Mg/Zr co-substituted wurtzite GaN with cation-site fractions of 4.17% Mg and 4.17% Zr (stress-free, one quasi-random Ga44Mg2Zr2N48 cell, single domain) was studied in r2SCAN+rVV10 (remark: this method missed its lab check), where its piezoelectric coefficient d33 equals 3.7 pm/V, its piezoelectric coefficient d31 equals -1.8 pm/V, its piezoelectric coefficient d15 equals -3.5 pm/V and its thin-film piezoelectric coefficient d33,f along c, substrate-clamped equals 2.68 pm/V. Within transition-state theory on rev-vdW-DF2//r2SCAN+rVV10, the reaction C2H3O2* + H2 → AcOH + H* at a full inhibitor layer of acetic acid (bound by AcOH + OH* → C2H3O2* + H2O; 0.7 per nm²) on methyl-terminated amorphous SiO₂ with residual OH (2.8 Si-CH₃ and 1.4 OH per nm²), a model of SiOCH (1.45 nm² cell, gas at 10 Pa) (remark: r2SCAN+rVV10 missed its lab check on layers' densities and losses; one patch of a glass that a learned potential made; the slab may have a lower form) is found to have an Arrhenius activation energy referenced to the adsorbed state at 250 °C of 1.44 eV, a log k (base 10, k in s⁻¹) for the surface reaction from the adsorbed state at 250 °C of -4.3, a log kb (base 10, backward reaction, s⁻¹) at 250 °C of 4.8 and a log10 of the reaction probability at 250 °C of -16.9. gaseous GaH(OMe)⁺ (singlet, cation of: hydrido(methoxo)gallium) was studied in ωB97X-D3(BJ), where its central atom–ligand distance d(Ga–H) equals 1.505 Å, its distance between the gallium and oxygen atoms equals 1.674 Å and its angle H-Ga-O equals 172 deg. W(C₂H₅)F adsorbed on the W (110) facet was studied in rev-vdW-DF2, where its d_min(W_ads-W_surf) equals 2.54 Å, its closest C(ads)–W(surf) contact equals 2.42 Å, its closest H(ads)–W(surf) contact equals 2.03 Å, its W–C bond length in the adsorbate equals 2.13 Å, its longest C-H bond length in the adsorbate equals 1.16 Å and its adsorbate C–C bond length equals 1.54 Å. acac* + N₂H₄* → Hacac* + NH₂NH* on Ir(211) (Hacac: acetylacetone (enol), acac: acetylacetonate) was studied in optB88-vdW//rev-vdW-DF2 (remark: not checked against measurements), where its reaction energy with each species adsorbed separately equals 0.10 eV. Within RPBE//rev-vdW-DF2, the decomposition of C₂H₅* into CH₃CH* and H* over Ni/Si-terminated NiSi(010) (lattice constants ordered b < a < c) is found to have an Ea from the adsorbed reactant of 1.37 eV. thermal Ru ALD (precursor: Ru(TMM)(CO)₃, first reactant: O₂, second reactant: H₂, substrate: Ru(0001)) (doses: 10 Pa for 2 s then 100 Pa for 10 s then 100 Pa for 10 s, with 5 s purges, tmm: trimethylenemethane) was studied in a mean-field microkinetic model on RPBE//rev-vdW-DF2 (worse than guessing on published processes) (remark: this model missed its lab check; the model has no sink for the precursor's carbon, so any that stays limits growth; no growth of Ru; that may be false, as this functional puts deposition too far uphill), where its net Ru loading per cycle at T = 400 °C equals -0.082 atoms/nm². F-substituted 4H-SiC(0001):OH (initially one OH per top-layer Si, 3.1 OH nm⁻² replaced) (0.98 nm² cell) was studied in HSE06//r2SCAN+rVV10 (remark: on the hexagonally stacked one of this polytype's two terraces; r2SCAN+rVV10 missed its lab check on level shifts; the starting surface has a lower form), where its E_vac(modified) − E_vac(unmodified), each relative to the potential deep in the slab equals 0.51 eV. clean anatase TiO₂(101) with adsorbed SiH₄ (coverage 0.86 per nm², intact) was studied in r2SCAN+rVV10 (remark: not checked against measurements), where its adsorption energy (negative if bound) equals -0.34 eV. Within r2SCAN+rVV10//rev-vdW-DF2, the reaction AlH(CH3)2* + CoCl2* → AlH(CH3)2Cl* + CoCl* on Al/Co-terminated CoAl(110) (remark: the same calculation in rev-vdW-DF2 missed its lab check; the energy of spin polarization is rev-vdW-DF2's; the program warned about an electronic state; close to its periodic image, so may depend on the cell's size; may be too high, as its change with spin is borrowed; only an estimate, as no saddle converged; the slab's lower magnetic state isn't used; further bonds break past the saddle) is found to have a transition-state energy relative to the separately adsorbed reactants of 0.29 eV. gaseous Hf(CF3)(OMe)3 (name: trimethoxo(trifluoromethyl)hafnium) was studied in PBE0-D3(BJ)//ωB97X-D3(BJ) (remark: not checked against measurements), where its vertical IP equals 9.68 eV and its adiabatic ionisation energy to the rearranged cation equals 8.75 eV. the gas-phase dissociative electron attachment e⁻ + W(OH) → W⁻ + OH was studied in B2GP-PLYP-D3(BJ)//ωB97X-D3(BJ) (remark: not checked against measurements; includes a large, rough spin-orbit shift; a ground state's spin is unsure), where its minimum energy thermochemically required for the reaction at 0 K equals 3.63 eV. near-interfacial V_O defect containing 2 added F atoms, a-SiO₂ on a-InGaZnO₄ (2.2 Å into the amorphous InGaZnO4 from interface 1) was studied in r2SCAN meta-GGA (remark: one site in one model; a lower structure may be missing; not checked against measurements), where its total energy gain from adding 2 free F atoms, with the Fermi level at the top of the valence band of amorphous InGaZnO₄ equals 6.59 eV, its energy released on binding 2 free F atoms, for EF at mid-gap of amorphous InGaZnO₄ equals 8.10 eV and its E_bind(2 F) referenced to free atoms, positive for binding, at EF = EC of a-InGaZnO₄ equals 9.61 eV. Within r2SCAN ΔSCF on HSE06 geometries, an In atom (bonded to 1 H at 1.76 Å, 1 O at 2.24 Å and 2 As at 2.57 to 2.63 Å; 1.0 Å into the InAs from the interface) in a stack of HfO₂/In-terminated InAs(001) (remark: atoms' shifts narrowly missed their lab check; one small model of the interface) is found to have an indium 3d binding energy minus its average over the interior of the InAs of -0.06 eV. Slip by [0001] on (01-10) in hexagonal Si₂Ta in P6₂22 (between atomic planes 0.66 Å apart) was studied in r2SCAN meta-GGA (remark: not checked against measurements), where its unstable SFE with out-of-plane relaxation only equals 3077 mJ/m², its fractional slip displacement at the energy maximum, relaxed only along the plane normal equals 0.23 and its theoretical shear strength from the maximum slope of the γ-surface slip path, with relaxation only perpendicular to the slip plane equals 38.25 GPa. D022-Ga₃Ti in I4/mmm (r2SCAN structure) was studied in GGA-PBEsol, where its ρ₀λ product along a (constant mean free path approximation) equals 13.9 ×10⁻¹⁶ Ω m², its (ρ₀λ)_c, constant mean free path equals 15.3 ×10⁻¹⁶ Ω m² and its ρλ product (constant mean free path, from the direction-averaged conductivity) equals 14.4 ×10⁻¹⁶ Ω m². An O atom (neighbours Zn at 2.05 Å (which has 4 O), Zn at 2.05 Å (4 O), In at 2.10 Å (5 O), In at 2.21 Å (5 O)) in amorphous InGaZnO4 of low density (4.75 g/cm³) (defect-free, quenched sample 4, 1 eV broadening, energy scale calibrated to ZnO's measured peak) was studied in LAK with a full core hole on r2SCAN geometries (remark: not checked against measurements; a learned potential made the glass), where its O K-edge XANES peak height (absolute cross section, peak 1 of 4) equals 0.90 Mb, its oxygen K-edge photoabsorption cross section at peak 2 of 4 equals 0.95 Mb, its O K-edge NEXAFS cross section at the 3rd of 4 maxima equals 0.77 Mb and its O K-edge NEXAFS peak height (absolute cross section, 4th of 4 peaks) equals 0.41 Mb. Within ωB97M-V//ωB97X-D3(BJ), the gas-phase dissociation Si(CH2SiMe3)Cl3⁺ → SiCl3⁺ + CH2SiMe3 (remark: not checked against measurements) is found to have a ΔE_diss(0 K) of 2.44 eV. Within r2SCAN+rVV10 with HSE06 band edges, a Li-on-B substitution in h-BN (remark: the host's gap may be too narrow) is found to have a (-1/0) CTL above the VBM of 2.62 eV and a (-1/0) CTL below the CBM of 2.89 eV. A Hf atom (bonded to 6 O at 2.05 to 2.76 Å and 1 Al at 2.97 Å; 2.4 Å into the amorphous HfO2 from the electrode's outer plane) in a stack of Ti₃AlC(001)/a-HfO₂/Ti₃AlC(001) stack was studied in LAK ΔSCF on r2SCAN geometries (remark: atoms' shifts narrowly missed their lab check; one small model of the interface; the stack's own moments are left out; a final state screened by an electron from the metal, up to 1 eV under the poorly screened one; the oxide's binding energies are probably too high), where its shift in Hf 4f core-electron binding energy (CEBE) on going from HfF₄ gas (vacuum-level zero) to the solid (Fermi-level zero) equals -9.07 eV. Within rev-vdW-DF2, Al(CH₃)₂Br* dissociation to Al(CH₃)Br* + CH₃* on Al₃Ta(110)-Al (remark: this method puts whole depositions too far uphill) is found to have a reaction energy with each species adsorbed separately of 0.24 eV. adsorbed Pt cluster of size n = 3 on Ta(110) (lowest form found, unreacted with the surface) was studied in GGA-PBEsol (remark: the same calculation in r2SCAN+rVV10 missed its lab check), where its per-atom dissociation energy of the supported cluster into isolated adatoms equals -0.01 eV, its adatom detachment energy (one atom, final state an isolated adatom) equals 0.04 eV and its energy per metal atom referenced to the bulk phase of the metal equals -1.23 eV. the dissociation of adsorbed N₂H₄ into adsorbed NH₂NH and H on O-precovered Mo(110) (8.0 O atoms per nm²) (1.12 nm² cell) was studied in RPBE//rev-vdW-DF2 (remark: the barrier may be too high, as the path starts above the reactants' lowest state; any barrier to entering the layer is left out), where its TS energy vs. gas-phase reactant equals 0.38 eV. Within r2SCAN meta-GGA, a Zn atom (bonded to 4 O at 1.94 to 2.06 Å) in amorphous In-Ga-Zn oxide (In:Ga:Zn = 1:3:2) (defect-free, quenched sample 7) (remark: such values missed their lab check; a learned potential made the glass) is found to have an electric quadrupole interaction constant C_Q(⁶⁷Zn) of 21.9 MHz and an EFG tensor asymmetry of 0.66.